Crystal & Symmetry & Case & Theory & Remark & Result \\
\hline
4H-SiC & - & complex of S at the C position and Ti at the Si position, 4H polytype, charge 0, C3v symmetry & HSE06 at r²SCAN's lattice & - & mean S–Si distance (defect S to 3 Si neighbours) 2.162 Å \\
zinc-blende SiGe & F-43m & complex of P at the Ge position and Sb at the Si position, an ordered alloy, in its lowest form at each charge & r²SCAN & not checked against measurements & P$_{min}$ (q = +1, E$_F$ at VBM), lowest principal value of the elastic dipole tensor P$_{ij}$ (P > 0 for expansion) 2.8 eV; intermediate principal value of the force dipole tensor (elastic dipole, positive for dilation of the crystal) in the +1 charge state, E$_F$ at the valence band top 2.8 eV; highest principal component of the elastic dipole tensor, P$_{max}$ (charge state +1, Fermi level at the valence band maximum, positive for expansion of the host) 11.2 eV \\
bare W(110) & - & reaction MoOF4 → MoF4* + O* at a full inhibitor layer of butanethiol (bound by BuSH → C4H9* + S* + ½ H2; 2.7 per nm²), less one molecule per cell,, 1.48 nm² cell, gas at 10 Pa & transition-state theory on optB88-vdW//r²SCAN+rVV10 & not checked against measurements; the product can fall back, so it assumes a further step that takes 1 s; with estimated vibrations & log10(net TOF / s⁻¹) at 250 °C, without competing reactions 1.9; log10(net TOF / s⁻¹) at 400 °C, without competing reactions 1.7; log10(net TOF / s⁻¹) at 550 °C, without competing reactions 1.5 \\
bare Ru(0001) slab & - & bis(cyclopentadienyl)ruthenium adsorbed on a full inhibitor layer of (dimethylamino)trimethylsilane (bound by SiMe3(NMe2) → SiC5H14N* + ½ H2; 1.9 per nm²), less one molecule per cell,, 1.57 nm² cell, gas at 10 Pa & transition-state theory on rev-vdW-DF2//r²SCAN+rVV10 & not checked against measurements; with estimated vibrations & common logarithm of the fraction of sites occupied by the intact molecule at equilibrium at 250 °C, disregarding reactions -5.0 \\
one W atom on free-standing pristine monolayer 1T-PtS2 & - & - & rev-vdW-DF2 on r²SCAN+rVV10 geometries & the same calculation in r2SCAN+rVV10 missed its lab check; may not be converged & binding energy at the most stable site, relative to the free atom (positive = bound) 6.46 eV; transition-state energy for penetration relative to the free atom -4.69 eV \\
diamond cubic Si & - & Au interstitial, charge 0, spin 1/2, about Td symmetry, nucleus: Au with 10 Si at 2.49 to 2.79 Å, part of the defect and with the most spin & HSE06 & transition-metal guests' couplings missed their lab check; this charge is never the stable one; probably depends on the cell's size & isotropic hyperfine parameter a for ¹⁹⁷Au 810 MHz; ¹⁹⁷Au anisotropic hyperfine coupling b (A$_∥$ = a + 2b) 0.00 MHz \\
WC & P-6m2 & randomly distributed substitutional B on C sites, 2.9 per 100 lattice sites, or 6% of the C sites & PBEsol & - & calculated density 15.7 g/cc; volume dilatation referred to a perfect lattice of as many sites (uncertain by no less than 0.5 percentage points) 0.4 % \\
Si-terminated fluorite NiSi2(111) with one adsorbed Ru atom per cell & - & cut with its top layer 0.78 Å above the next (Ni) layer, 151 Å² surface cell & PBEsol + Boltzmann transport & the same calculation in r2SCAN missed its lab check on pure metals & drift-momentum loss fraction 1 − p on electron scattering (specular = 0) 0.568; surface-scattering contribution to the resistivity–thickness product per surface, thick-film limit 16.09 μΩ cm nm; diffuse scattering cross-section per defect, σ$_{diff}$ 10.6 Å²; excess ρ·t over the clean surface for a normalized defect density of 1 nm⁻² 3.00 μΩ cm nm \\
beta-Si$_3$N$_4$ & - & complex of C at the N position and P at the Si position, in its lowest form at each charge & HSE06 & not checked against measurements & algebraically smallest eigenvalue of P$_{ij}$, the elastic dipole tensor, in the 0 charge state (positive if the crystal expands) -3.5 eV; middle principal value of the elastic dipole tensor P$_{ij}$ at q = 0 (positive = expands the crystal) 0.8 eV; elastic dipole tensor, max. principal value (q = 0, > 0 for expansion) 2.7 eV \\
amorphous oxide with a metal composition of In:Ga:Zn = 1:3:2 & - & O atom (bonded to 1 In, 1 Ga and 1 Zn; 3.73 Å from the defect) at interstitial H (charge -1; as a hydroxyl; nearest metals Zn at 2.6 Å, In at 2.6 Å, In at 2.7 Å, Ga at 3.0 Å and Ga at 3.1 Å) & LAK on r²SCAN geometries & such values missed their lab check; a learned potential made the glass; metals trap two of the electrons, and in HSE06 such forms are almost never as stable as charge +1 & ¹⁷O QCC (C_Q) 4.82 MHz \\
La- and P-codoped o-Hf$_{0.5}$Zr$_{0.5}$O$_2$ (Pca2₁), La at 6.25% and P at 6.25% of the cation sublattice & - & stress-free, one quasi-random Hf14Zr14La2P2O64 cell & r²SCAN+rVV10 & the polar phase is strongly distorted; a more distorted form of the stress-free polar phase is lower & crystal volume per cation-sublattice site 34.46 Å3; average anion off-centring along the polar direction, relative to the fluorite sites 0.182 Å \\
H-transfer step from adsorbed CH$_2$CH(C)O to the Mo(111) surface, CH$_2$CH(C)O* → CHCH(C)O* + H* & - & - & rev-vdW-DF2 & this method missed its lab check & E$_a$ from the adsorbed reactant 0.63 eV \\
step in which adsorbed CH$_3$NC(CH$_3$)N and adsorbed O react to give adsorbed CH$_3$C(N)NCH$_2$ and adsorbed OH on Cu(111) & - & - & rev-vdW-DF2 & - & C-H bond length in the transition state (breaking bond) 1.42 Å; H···O distance in the TS geometry (bond making) 1.19 Å; ν‡ (magnitude of the imaginary frequency, fixed slab) 1405 cm-1; total net Bader charge of the adsorbed species in the TS geometry -1.53 e; ZPE correction to the forward barrier -0.16 eV \\
aqueous cleavage of the Si-H bond of Si(AsH2)(SiH3)(OH)-H (a cluster model of silicon with arsenic) by OH⁻ & - & 3 further explicit waters, etchant at 1 mol/L, an alternative to the lowest path found, associative path & r²SCAN-D4/SMD//B3LYP-D4 & this method missed its lab check & Gibbs free energy barrier at 25 °C (largest rise from the reactants or any preceding minimum) 53.5 kJ/mol \\
aqueous cleavage of the Si-Si bond of Si(OSiH3)(SiH3)(OH)-SiH3 (a cluster model of silicon with oxygen) by water & - & 3 further explicit waters, in pure water, an alternative to the lowest path found, associative path & LC-ωPBE-D3(BJ)/SMD//B3LYP-D4 & this method missed its lab check & Gibbs free energy barrier at 25 °C (largest rise from the reactants or any preceding minimum) 102.8 kJ/mol \\
gaseous Al(CH3CH(CH3)O)Cl2 & - & - & ωB97X-D3(BJ) & - & permanent dipole moment 2.37 D \\